When the (001) surface plane of CaRh2Ga2 [I4/mmm] is calculated with r2SCAN, the surface energy is 1.09 J/m2.